- Sn(SO3)2 in P21/c, N on O's site, site 4e at 0.37 0.65 0.58: r2SCAN with HSE06 band edges zero phonon line (electron capture at charge 0) 1.85 eV, relaxation energy (electron capture at charge 0) 1.22 eV, mean phonon energy (electron capture at charge 0) 85 meV, lower bound on the Huang Rhys factor (electron capture at charge 0) 14.3, classical barrier to nonradiative capture (electron capture at charge 0) 0.08 eV
- C14H14N8NiO2 in P21/c: r2SCAN+rVV10 exfoliation energy 20.9 meV/Å², exfoliation energy 17 meV/atom, layer ionisation energy 6.01 eV, layer electron affinity 4.02 eV, layer net moment 2 μB per formula unit